1. Zr6IrSn2 [P-62m]: r2SCAN electron occupation of the 4d subshell per zirconium atom 3.1, Zr 4d-band center vs. E_F (occupied states) -1.63 eV, electron occupation of the 5d subshell per iridium atom 7.8, Ir 5d-band center vs. E_F (occupied states) -3.38 eV, electron occupation of the 5s subshell per tin atom 1.3, Sn 5s-band center vs. E_F (occupied states) -7.84 eV